First-principles data

With PET-OMat-S (machine-learned potential), we obtain for MoPtNi (space group Imm2) a lowest optical phonon at the zone centre (negative if imaginary) of 130.0 cm⁻¹.
Calculations on GaAlSe<sub>3</sub> (space group Cm) with PET-MAD-S 1.6+D3(BJ) (machine-learned potential) yield a lowest optical phonon at the zone centre (negative if imaginary) of 57.60 cm⁻¹.
With MACE-MPA-0 (machine-learned potential), we obtain for ThGaSi (space group I-4m2) a lowest optical phonon at the zone centre (negative if imaginary) of 82.48 cm⁻¹.
Calculations on cadmium tin phosphide (space group R3m) with MACE-MPA-0 (machine-learned potential) yield a lowest optical phonon at the zone centre (negative if imaginary) of 52.12 cm⁻¹.
With DFT-PBEsol, we obtain for In<sub>3</sub>P<sub>2</sub>As (space group I4/mmm) a lowest optical phonon at the zone centre (negative if imaginary) of 38.84 cm⁻¹.
With PET-OMat-S (machine-learned potential), we obtain for ordered CoGe<sub>0.4</sub>Si<sub>0.6</sub> (space group C2/m) a lowest optical phonon at the zone centre (negative if imaginary) of 78.99 cm⁻¹.
Calculations on Ti<sub>2</sub>PtNiSi<sub>2</sub> (space group Pmn2<sub>1</sub>) with PET-OMat-S (machine-learned potential) yield a lowest optical phonon at the zone centre (negative if imaginary) of 92.29 cm⁻¹.
Calculations on SnSiC2 (space group P63mc) with DFT-PBE yield a lowest optical phonon at the zone centre (negative if imaginary) of 81.46 cm⁻¹ and a mean electronic relative permittivity of 8.443.
Calculations on MgCdZn<sub>2</sub>O<sub>4</sub> (space group Cm) with DFT-PBE yield a lowest optical phonon at the zone centre (negative if imaginary) of 67.84 cm⁻¹.
With PET-OMAD-S (machine-learned potential), we obtain for Cs<sub>2</sub>GeCS (space group P-6m2) a lowest optical phonon at the zone centre (negative if imaginary) of 23.44 cm⁻¹.
With EAM (force field), we obtain for CoNi<sub>4</sub> (space group C2/m) a lowest optical phonon at the zone centre (negative if imaginary) of 156.7 cm⁻¹.
With MACE-MPA-0 (machine-learned potential), we obtain for PdNiGe (space group Amm2) a lowest optical phonon at the zone centre (negative if imaginary) of 76.57 cm⁻¹.
Calculations on HfSiC<sub>2</sub> (space group P3m1) with PET-OMAD-S (machine-learned potential) yield a lowest optical phonon at the zone centre (negative if imaginary) of 144.1 cm⁻¹.
Calculations on diindium pentatelluride (space group Cmc2<sub>1</sub>) with PET-MAD-S 1.6+D3(BJ) (machine-learned potential) yield a lowest optical phonon at the zone centre (negative if imaginary) of 16.33 cm⁻¹.
With SevenNet-l3i5 (machine-learned potential), we obtain for PtPdCu<sub>2</sub> (space group C2/m) a lowest optical phonon at the zone centre (negative if imaginary) of 95.17 cm⁻¹.
Calculations on CrMoCN (space group P-6m2) with DFT-PBEsol yield a lowest optical phonon at the zone centre (negative if imaginary) of 141.3 cm⁻¹.